1. amorphous InGaZnO4, In atom (bonded to 6 O; 3.65 Å from the defect) at an O vacancy (charge +2; the missing O was bonded to 1 In, 1 Ga and 1 Zn; nearest metals Zn at 2.3 Å, In at 2.6 Å, Ga at 2.7 Å, Zn at 3.2 Å and In at 3.4 Å): LAK on r²SCAN geometries (remark: such values missed their lab check, which had only other elements; a learned potential made the glass) C_Q (e²qQ/h) of ¹¹⁵In -127 MHz
2. amorphous In2O3, In atom (bonded to 5 O; 3.73 Å from the defect) at an O vacancy holding two H (charge +2; as one H on metal and a hydroxyl; the missing O was bonded to 4 In; nearest metals In at 2.0 Å, In at 2.3 Å, In at 2.4 Å, In at 3.0 Å and In at 3.7 Å): LAK on r²SCAN geometries (remark: such values missed their lab check, which had only other elements; a learned potential made the glass; the sign means little, as η is near 1) C_Q (e²qQ/h) of ¹¹⁵In 231 MHz
3. amorphous InGaZnO_x (In/Ga/Zn molar ratio 5/1/3), In atom (bonded to 5 O at 2.09 to 2.18 Å), pristine structure from quench run 1: LAK on r²SCAN geometries (remark: such values missed their lab check, which had only other elements; a learned potential made the glass) C_Q (e²qQ/h) of ¹¹⁵In 284 MHz